DFT results

B1 CdO; GGA-PBE; longitudinal speed of sound in a polycrystal: 4.870 km/s; transverse speed of sound in a polycrystal: 2.361 km/s; elastic Debye temperature: 330.4 K; vs experimental value: Debye temperature = 450 K
Pt3Al in Pm-3m; PET-MAD-S 1.6 (machine-learned potential); longitudinal speed of sound in a polycrystal: 4.408 km/s; transverse speed of sound in a polycrystal: 2.300 km/s; elastic Debye temperature: 312.1 K
Al3InSb2As2 in Pmm2; PBE+D3; longitudinal speed of sound in a polycrystal: 4.706 km/s; transverse speed of sound in a polycrystal: 2.665 km/s; elastic Debye temperature: 291.3 K
Mg3Cd in Pm-3m, same cell size and shape as Mg3Tm; CHGNet 0.3.0 (machine-learned potential); longitudinal speed of sound in a polycrystal: 3.161 km/s; transverse speed of sound in a polycrystal: 1.432 km/s; elastic Debye temperature: 164.7 K; vs experimental value: unstrained Mg3Cd (P63/mmc): Debye temperature = 290 K (measured at about half the Debye temperature)